Calculated properties

melt-quenched amorphous In0.42Sn0.4Ge0.18O1.79 by r2SCAN with HSE06's shift (remark: a learned potential made the glass) => calculated Tauc gap 2.32 eV, refractive index at 633 nm 2.075
melt-quenched amorphous Si0.53K0.24B0.23O1.525 by r2SCAN with HSE06's shift (remark: a learned potential made the glass) => calculated Tauc gap 6.32 eV, refractive index at 633 nm 1.482
melt-quenched amorphous Ge0.1Te0.83S0.07 by r2SCAN with HSE06's shift (remark: a learned potential made the glass; this method failed a lab check: Tauc gap, between like materials) => calculated Tauc gap 0.632 eV
melt-quenched amorphous Ag0.06Ge0.22Te0.29Se0.43 by r2SCAN with HSE06's shift (remark: a learned potential made the glass; this method failed a lab check: Tauc gap, between like materials) => calculated Tauc gap 1.01 eV
melt-quenched amorphous Ta0.47Hf0.37Nb0.16O2.315 by r2SCAN with HSE06's shift (remark: a learned potential made the glass) => calculated Tauc gap 4.42 eV, refractive index at 633 nm 2.144
melt-quenched amorphous Hf0.59Si0.15Al0.13La0.13O1.87 by r2SCAN with HSE06's shift (remark: a learned potential made the glass) => calculated Tauc gap 5.77 eV, refractive index at 633 nm 1.940
melt-quenched amorphous Hf0.58Sr0.3Al0.12O1.64 by r2SCAN with HSE06's shift (remark: a learned potential made the glass) => calculated Tauc gap 5.52 eV, refractive index at 633 nm 1.919
amorphous La35Zr35Al30 oxide by r2SCAN with HSE06's shift (remark: a learned potential made the glass) => calculated Tauc gap 5.49 eV, refractive index at 633 nm 1.996
melt-quenched amorphous Ta0.66Al0.16Zn0.12Zr0.06O2.13 by r2SCAN with HSE06's shift (remark: a learned potential made the glass) => calculated Tauc gap 4.80 eV, refractive index at 633 nm 2.033
melt-quenched amorphous HfAlOxNy (Hf:Al = 89:11, O:N = 93:7) by r2SCAN with HSE06's shift (remark: a learned potential made the glass) => calculated Tauc gap 4.58 eV, refractive index at 633 nm 2.122
melt-quenched amorphous Hf0.5Zr0.38Ta0.12O2.06 by r2SCAN with HSE06's shift (remark: a learned potential made the glass) => calculated Tauc gap 5.09 eV, refractive index at 633 nm 2.150
melt-quenched amorphous Si0.93Zr0.07O2 by r2SCAN with HSE06's shift (remark: a learned potential made the glass) => calculated Tauc gap 5.84 eV, refractive index at 633 nm 1.502
melt-quenched amorphous In0.7Al0.16Si0.14O1.57 by r2SCAN with HSE06's shift (remark: a learned potential made the glass) => calculated Tauc gap 2.72 eV, refractive index at 633 nm 1.962
melt-quenched amorphous Sn0.37In0.31Si0.23Hf0.09O1.845 by r2SCAN with HSE06's shift (remark: a learned potential made the glass) => calculated Tauc gap 3.08 eV, refractive index at 633 nm 1.938
amorphous Zr50Si44Hf6 oxide by r2SCAN with HSE06's shift (remark: a learned potential made the glass) => calculated Tauc gap 5.47 eV, refractive index at 633 nm 1.868
melt-quenched amorphous Sn0.66Zn0.34O1.66 by r2SCAN with HSE06's shift (remark: a learned potential made the glass) => calculated Tauc gap 2.18 eV, refractive index at 633 nm 2.076
a-Al2O3-Ga2O3-WO3 (molar ratio 49.1:29.5:21.4) by r2SCAN with HSE06's shift (remark: a learned potential made the glass) => calculated Tauc gap 4.32 eV, refractive index at 633 nm 1.796
amorphous Hf73Zr27 oxynitride with 9% N by r2SCAN with HSE06's shift (remark: a learned potential made the glass) => calculated Tauc gap 4.16 eV, refractive index at 633 nm 2.212
melt-quenched amorphous Ta0.59Ti0.41O2.295 by r2SCAN with HSE06's shift (remark: a learned potential made the glass) => calculated Tauc gap 4.29 eV, refractive index at 633 nm 2.224
melt-quenched amorphous Si0.69B0.24Al0.07O1.845 by r2SCAN with HSE06's shift (remark: a learned potential made the glass) => calculated Tauc gap 7.81 eV, refractive index at 633 nm 1.481
melt-quenched amorphous Si0.66B0.24P0.1O1.93 by r2SCAN with HSE06's shift (remark: a learned potential made the glass) => calculated Tauc gap 8.15 eV, refractive index at 633 nm 1.472
amorphous Al60Y40 oxide by r2SCAN with HSE06's shift (remark: a learned potential made the glass) => calculated Tauc gap 5.63 eV, refractive index at 633 nm 1.808
melt-quenched amorphous Sn0.7Zr0.3O2 by r2SCAN with HSE06's shift (remark: a learned potential made the glass) => calculated Tauc gap 3.20 eV, refractive index at 633 nm 2.086
amorphous Si76Al24 oxide by r2SCAN with HSE06's shift (remark: a learned potential made the glass) => calculated Tauc gap 6.70 eV, refractive index at 633 nm 1.479